Computed values

We ran DFT (r2SCAN) on a Zn atom (bonded to 5 O; 2.63 Å from the defect) at interstitial H (charge -1; as H on metal; nearest metals Ga at 1.6 Å, Ga at 2.0 Å, Zn at 2.6 Å, Zn at 3.1 Å and In at 3.3 Å) in amorphous In-Ga-Zn-O (In:Ga:Zn = 2:1:3) (remark: such values missed their lab check; a learned potential made the glass; usually not the lowest form at this charge) and found that its ⁶⁷Zn C_Q is -22.8 MHz and its EFG asymmetry parameter η is 0.29.

When a substitutional Sb impurity at a lattice site 4.2 Å beneath the (0001) surface of Ru is calculated with r2SCAN+rVV10 on rescaled rev-vdW-DF2 geometries (remark: the same calculation in rev-vdW-DF2 missed its lab check on pure metals), the reaction energy of Sb-for-Ru substitution by SbH3 gas, with 3/2 H2(g) and solid Ru as by-products is -0.46 eV.

When gaseous CH3CH(CH3)CH3 (partial pressure 10 Pa in 100 Pa of N2) is calculated with unimolecular rate theory on ωB97M-V//PBE0-D3(BJ) (remark: this method missed its lab check on main-group rates; faster routes may be missing), the log10 of the upper limit to the total single-step unimolecular decomposition rate in s⁻¹ at 100 °C is -31.5, the log10 of the upper limit to the total single-step unimolecular decomposition rate in s⁻¹ at 200 °C is -20.7, the log10 of the upper limit to the total single-step unimolecular decomposition rate in s⁻¹ at 300 °C is -13.6, the log10 of the upper limit to the total single-step unimolecular decomposition rate in s⁻¹ at 400 °C is -8.6 and the T(k_tot,upper = 0.01 s⁻¹) for one-step unimolecular decomposition is 605 °C.

When the elementary step Mo(N(CH3)2)(NH2)* → Mo(NH2)* + N(CH3)2* over β-Mo2N(001) with mixed Mo/N termination is calculated with optB88-vdW//rev-vdW-DF2 (remark: the same calculation in rev-vdW-DF2 missed its lab check; the saddle has no imaginary mode on a rigid slab; an earlier saddle may be higher), the transition-state energy relative to the adsorbed reactant is 1.28 eV.

When GaN (P63mc) (wurtzite structure, under a constant hydrostatic tension of 2 GPa, in tension along [0001], other stresses relaxed, stress and strain counted from the hydrostatic state) is calculated with DFT (r2SCAN), the ε_trans (⊥ load, ⊥ [2-1-10]) at ε_axial = +13.2% is -1.1 %, the ε_trans (⊥ load, ⊥ [2-1-10]) at ε_axial = +13.8% is -1.1 %, the ε_trans (⊥ load, ⊥ [2-1-10]) at ε_axial = +14.4% is -1.1 % and the ε_trans (⊥ load, ⊥ [2-1-10]) at ε_axial = +15% is -1.0 %.

When the reaction N-H* + MoO2Cl2 → N-MoO2Cl* + HCl at a full inhibitor layer of butylamine (bound by BuNH2 → C4H11N*; 1.7 per nm²), less one molecule per cell, on amorphous Si3N4 with 4.3 NH2 and 4.3 NH per nm² (1.16 nm² cell, gas at 10 Pa) is calculated with transition-state theory on rev-vdW-DF2//r2SCAN+rVV10 (remark: not checked against measurements; from a constrained structure, not a true saddle; its edge-sharing tetrahedra may be unusually reactive; one patch of a glass that a learned potential made; the products lie above the transition state; the slab has a lower form; with estimated vibrations), the log₁₀ of the net reaction rate per surface site (s⁻¹) at 250 °C, side reactions ignored is 4.2, the log₁₀ of the net reaction rate per surface site (s⁻¹) at 400 °C, side reactions ignored is 4.1 and the log₁₀ of the net reaction rate per surface site (s⁻¹) at 550 °C, side reactions ignored is 4.0.

When the gas-phase ion-pair formation e⁻ + PH2(NMe2) → PH(NMe2)⁺ + H⁻ + e⁻ is calculated with r2SCAN-D4//ωB97X-D3(BJ) (remark: not checked against measurements), the 0 K thermochemical threshold energy is 9.11 eV.

We ran DFT (LDA) on Pca21-phase ZrO2 doped with 3.12% Gd and 3.12% Ga (cation-site basis) and containing 1.56% compensating O vacancies (O-site basis) (fully relaxed, one Zr30GdGaO63 special quasirandom structure (SQS), single-domain, x_1 along the long axis and x_3 along P, with P referenced to fluorite) (remark: not checked against measurements) and found that its stiffness coefficient C11 is 352 GPa, its stiffness coefficient C22 is 395 GPa, its stiffness coefficient C33 is 384 GPa, its stiffness coefficient C23 is 139 GPa, its stiffness coefficient C13 is 125 GPa and its stiffness coefficient C12 is 163 GPa.